BaCa$_2$Sn$_3$Te$_3$O$_{18}$ (space group P312)
functional: r2SCAN
magnetic moment: 0.00 μB per atom

Ba$_3$La$_2$ZnPb$_3$ intermetallic (space group P6$_3$/mcm)
functional: r2SCAN
shear modulus G: 12 GPa
Young's modulus: 33 GPa

vanadium tungsten oxide (VWO$_4$) (space group Cmmm), double counting: fixed, bands: r2scan, kelvin: 600, wavelength: 633
functional: r²SCAN+DMFT at 600 K with no U on the anions and a fixed double counting
remark: as a metal, which may be false
energy gap of the paramagnetic phase in the DMFT optical-response calculation: 0.0 eV
R(633 nm) from DMFT: 16 %
α(633 nm) from DMFT: 18.1 per μm
DMFT optical spectral weight below 0.5 eV relative to band theory: 30 %
DMFT solar absorptance of a flat metal surface: 74 %
DMFT-calculated visible light transmission (VLT) through a 10 nm metal layer: 78 %

strontium lanthanum bismuth sulfide (Sr$_5$La$_{19}$Bi$_3$S$_{29}$) (space group P1), gap: HSE06, wavelength: 248, period: 100, width: 30, height: 150
functional: r²SCAN with the gap of HSE06, with independent particles
n$_{film}$(248 nm): 2.76
k (film, λ = 248 nm): 1.68

Li$_4$Ag$_2$PoTe$_2$ (space group P-3m1), gap: G0W0, wavelength: 248, period: 100, width: 30, height: 150
functional: Meep, on r²SCAN+D4 with the gap of G₀W₀@r²SCAN
ER of the wire-grid polarizer (WGP) at 248 nm: 51.0 dB
wire-grid polarizer transmittance at 248 nm: 40 %

cadmium gallium telluride (CdGa$_6$Te$_{10}$) (space group R32), temperature: 300
functional: Boltzmann equation in PET-MAD, on a structure that the potential relaxed and DFT didn't
directionally averaged lattice contribution to the thermal conductivity at room temperature (MLFF + BTE): 0.86 W/(m K)
lattice thermal conductivity along the most conductive direction at room temperature from the Boltzmann transport equation with a machine-learned potential: 1.12 W/(m K)
Boltzmann-transport lattice thermal conductivity κ$_l$ along the poorest-conducting direction at room temperature from a machine-learned force field: 0.73 W/(m K)
ratio of maximum to minimum directional lattice thermal conductivity at room temperature from the Boltzmann transport equation with a machine learning interatomic potential: 1.53
directionally averaged lattice thermal conductivity κ$_L$ of the isotopically pure crystal at room temperature from the phonon BTE with an ML potential: 0.86 W/(m K)
mean relative phonon linewidth at room temperature (BTE, machine-learning potential): 1.56 %

copper manganese titanium oxide (Cu$_2$MnTi$_2$O$_8$) (space group C2/m)
functional: r²SCAN+U
remark: the magnetic order is undecided
maximum local moment m$_{max}$: 2.56 μB
J$_s$: 0.00 T
lowest energy among non-FM spin configurations, referenced to FM: -11 meV per magnetic atom

indium gallium selenide (InGaSe$_3$) (space group Cc)
functional: HSE06
calculated band gap E$_g$: 1.79 eV

AcCd$_2$Ga$_2$ intermetallic (space group I4/mmm)
functional: r2SCAN
density ρ: 8.32 g/cm^3
energy relative to the most stable decomposition products: -27 meV/atom
cohesive energy: 2.78 eV atom⁻¹
Fermi-level density of states: 0.26 per eV per atom

rhenium bromide (ReBr$_3$) (space group R-3m)
functional: r2SCAN
formation energy from the elements: -0.48 eV atom⁻¹
measured: ReBr3 (phase not stated): formation enthalpy = -40 kcal/mol (single crystal, 298 K)

praseodymium bismuth hafnium oxide (PrBiHf$_2$O$_7$) (space group P2$_1$)
functional: r2SCAN
remark: with spin-orbit coupling
energy relative to the most stable decomposition products: 31 meV/atom

Mg6SnO3 (space group P-3m1), (01-15) surface
functional: r2SCAN
work function: 3.12 eV